## gas-phase reaction Y(acac)3 → Y(acac)2 + acac, acac: acetylacetonato
r2SCAN-D4//PBE0-D3(BJ) results
remark: not checked against measurements; the functionals disagree widely
bond strength as the dissociation enthalpy at T = 298 K: 465.2 kJ mol⁻¹

## ordered Hf0.5Zr0.5O2 in Pc, oxygen divacancy, polar orthorhombic phase, Hf and Zr in alternate (001) planes, charge +1, spin 1/2, on the O site with 1 Hf and 2 Zr at a mean 2.11 Å and the O site with 2 Hf and 2 Zr at a mean 2.19 Å, about C1 symmetry, nucleus: O with 2 Zr at 2.06 to 2.13 Å and 1 Hf at 2.15 Å, 2.13 Å from the atom with the most spin
DD-PBE0 on HSE06 geometries results
isotropic part of the ¹⁷O hyperfine tensor: -7.31 MHz
uniaxial hyperfine constant b of the oxygen-17 nucleus (A∥ = a + 2b): -2.86 MHz
e²qQ/h for ¹⁷O: 0.86 MHz
net spin within the atom's Voronoi cell: 0.042 electrons

## monoclinic (P21/c) Hf0.5Zr0.5O2 with Gd on 18.8% of the cation sites and compensating vacancies on 4.69% of the O sites, stress-free, one quasi-random Hf13Zr13Gd6O61 cell
r2SCAN+rVV10 results
mass density: 7.845 g/cm3
effective phonon frequency of the polar modes: 331 cm-1

## amorphous InGaZnO4, Zn atom (bonded to 5 O; 3.88 Å from the defect) at interstitial H (charge -1; as H on metal; nearest metals Ga at 1.6 Å, In at 2.5 Å, In at 2.8 Å, In at 3.1 Å and Ga at 3.2 Å)
HSE06 on r2SCAN geometries results
remark: such values missed their lab check; a learned potential made the glass; usually not the lowest form at this charge
zinc-67 quadrupolar coupling C_Q: 15.7 MHz

## amorphous Al2O3 surface with an OH density of 7.2 nm⁻², reaction [C5H7O2]* + HfCl4 → Cl* + [C5H7O2]HfCl3* at a full inhibitor layer of acetylacetone (enol) (bound by Hacac + OH* → C5H7O2* + H2O; 3.6 per nm²), 1.11 nm² cell
rev-vdW-DF2//r2SCAN+rVV10 results
remark: not checked against measurements; a product has no bond to the surface, and might desorb; one patch of a glass that a learned potential made; the slab has a lower form
final-state energy with products adsorbed, relative to reactants at infinite separation: -1.81 eV

## acid–base equilibrium [Ru(NH3)4(H2O)2]²⁺ ⇌ H⁺ + [Ru(NH3)4(OH)(H2O)]⁺ in aqueous medium
ωB97M-V/SMD//B3LYP-D4 with no outer waters and a literature proton hydration energy results
remark: this method missed its lab check; the method's mean absolute error on like measurements is 4.1 log units
pKa value at 25 °C: 13.4
standard molar Gibbs energy of reaction at 25 °C: 76.6 kJ mol⁻¹

## O_i defect in amorphous In-Zn oxide, cation ratio In:Zn = 5:1, at a site where it rests at charge 0 as a peroxide ion, with O bonded to In at 2.13 Å, In at 2.21 Å, and O bonded to In at 2.14 Å, In at 2.33 Å, In at 2.63 Å
HSE06 (relaxed in HSE06) results
remark: a learned potential made the glass; not checked against measurements, and a related check on crystals missed; one site in one model
defect correlation energy U_eff: -1.04 eV

## reaction Ru(PhEt)(chd)(g) + 28 H2O(g) → Ru(s) + 14 CO2(g) + 37 H2(g), PhEt: ethylbenzene, chd: 1,3-cyclohexadiene
RPBE//rev-vdW-DF2 results
remark: this method missed its lab check, putting depositions too far uphill
electronic contribution to the reaction energy: 11.40 eV
ΔG at 200 °C with each gas at 1 bar: -6.45 eV
ΔG at 300 °C with each gas at 1 bar: -8.80 eV
ΔG at 400 °C with each gas at 1 bar: -11.26 eV

## gas-phase reaction As(NHMe)3 → As(NHMe)2 + NHMe
r2SCAN-D4//PBE0-D3(BJ) results
remark: not checked against measurements
bond strength as the dissociation enthalpy at T = 298 K: 246.7 kJ mol⁻¹

## amorphous In-Ga-Zn oxide (In:Ga:Zn = 1:2:1), Ga atom (bonded to 4 O; 2.55 Å from the defect) at an O vacancy holding two H (charge +2; as one H on metal and a hydroxyl; the missing O was bonded to 1 In, 2 Ga and 1 Zn; nearest metals Ga at 1.7 Å, Ga at 2.2 Å, In at 2.4 Å, Zn at 2.5 Å and Zn at 3.6 Å)
LAK on r2SCAN geometries results
remark: such values missed their lab check; a learned potential made the glass; the sign means little, as η is near 1
⁷¹Ga quadrupolar coupling constant C_Q: 18.9 MHz

## BPSG oxide with atomic ratios B/Si = 3/14 and P/Si = 2/14 (simulation cell Si28B6P4O75), reaction P-O + H2 → P-H + H-O of one molecule with one P-O bond, at one 1.56 Å bond picked as typical, with the attacked P bonded to 4 O, and the leaving O to 1 P and 1 Si at an angle of 143° to the bond
r2SCAN+rVV10 results
remark: the glass is a bond-switching model; the highest of 2 saddles; the H passes by way of another atom; a higher saddle may lie on the way
calculated Eg (Γ point, TS): 4.20 eV

## CaNi2Si in P63/mmc
r²SCAN results
remark: not checked against measurements
electron-phonon coupling parameter: 0.338
transport electron-phonon coupling constant λtr along a: 0.344
c-axis transport electron–phonon coupling constant: 0.314
Allen-Dynes logarithmic average phonon frequency: 19.6 meV

## free pair of neutral helium and ruthenium atoms, lowest electronic state found, head-on collision, by centre-of-mass energy
scalar-relativistic MP2 results
remark: not checked against measurements
r_min(E = 1000 eV): 0.2677 Å

## H-covered, 2×2-reconstructed GaP(001) surface, reaction Al(CH3)3(g) + H* → Al(CH3)2* + CH4(g) (exchange with a surface group; the molecule's C atom bonds to the surface group's H atom, and the rest of the molecule stays on the surface) at a surface P atom, one H on each dimer, 1.18 nm² cell
transition-state theory on ωB97M-V//r2SCAN+rVV10 results
remark: not checked against measurements
log10 of the rate in s⁻¹ per unoccupied site for gas-phase reactant at 1 Torr crossing the barrier at 400 °C: -0.9
log10 of the rate in s⁻¹ per unoccupied site for gas-phase reactant at 1 Torr crossing the barrier at 550 °C: -0.7
log10 of the rate in s⁻¹ per unoccupied site for gas-phase reactant at 1 Torr crossing the barrier at 700 °C: -0.5
log10(k/s⁻¹) from the adsorbed state at 400 °C: 4.2
log10(k/s⁻¹) from the adsorbed state at 550 °C: 5.7
log10(k/s⁻¹) from the adsorbed state at 700 °C: 6.8

## free pair of neutral carbon and rubidium atoms, lowest electronic state found, relative to the separate atoms
scalar-relativistic LDA results
remark: not checked against measurements
pair potential V(r) at r = 0.9 Å: 69.85 eV
pair potential V(r) at r = 1 Å: 42.67 eV
pair potential V(r) at r = 1.1 Å: 26.06 eV
pair potential V(r) at r = 1.2 Å: 15.97 eV
pair potential V(r) at r = 1.3 Å: 9.825 eV
pair potential V(r) at r = 1.4 Å: 6.010 eV

## non-crystalline Si3N4 with 4.3 surface NH2 and 4.3 surface NH per square nanometer, reaction NH2* + benzotriazole → C6H4N3* + NH3, 1.16 nm² cell
r2SCAN+rVV10 results
remark: not checked against measurements; its edge-sharing tetrahedra may be unusually reactive; one patch of a glass that a learned potential made; the slab has a lower form
final-state energy with products adsorbed, relative to reactants at infinite separation: -0.74 eV
ΔE_rxn (separated reactants → separated products): -0.21 eV
desorption energy of the gaseous by-product: 0.53 eV